amorphous InGaZnO₄ (a-InGaZnO₄), O atom (of those within 4 Å) whose 1s level changes most at an O vacancy (charge +2) by r2SCAN with a full core hole (remark: such values missed their lab check; a learned potential made the glass; some sites include a lasting rearrangement of the glass) -> average K-edge X-ray absorption threshold of the 9 oxygen sites bound to 2 In, 1 Ga and 1 Zn, taken where the cross section reaches 0.25 Mb with 1 eV broadening and calibration against the measured peak of ZnO 531.78 eV, average O K-edge NEXAFS onset energy (6 sites each bonded to 3 In and 1 Ga, 0.25 Mb cross-section criterion, 1 eV broadening, aligned using the experimental ZnO peak) 531.72 eV, average O K-edge NEXAFS onset energy (4 sites each bonded to 3 In and 1 Zn, 0.25 Mb cross-section criterion, 1 eV broadening, aligned using the experimental ZnO peak) 531.69 eV, average O K-edge NEXAFS onset energy (6 sites each bonded to 1 In and 2 Ga, 0.25 Mb cross-section criterion, 1 eV broadening, aligned using the experimental ZnO peak) 532.25 eV, average K-edge X-ray absorption threshold of the 6 oxygen sites bound to 1 In, 1 Ga and 1 Zn, taken where the cross section reaches 0.25 Mb with 1 eV broadening and calibration against the measured peak of ZnO 531.63 eV, average K-edge X-ray absorption threshold of the 9 oxygen sites bound to 1 In, 1 Ga and 2 Zn, taken where the cross section reaches 0.25 Mb with 1 eV broadening and calibration against the measured peak of ZnO 532.19 eV